| formula | space group | case | method | remark | p contribution to the site's PAW-sphere spin magnetisation [electrons] |
|---|---|---|---|---|---|
| monoclinic HfO2 | P21/c | Ba on Hf's site next to Nb on Hf's site, charge 0, spin 1/2, about C1 symmetry, nucleus: O with 3 Hf at 2.05 to 2.12 Å, 2.66 Å from the atom with the most spin | hybrid DFT (HSE06) | this charge is never the stable one | 0.019 |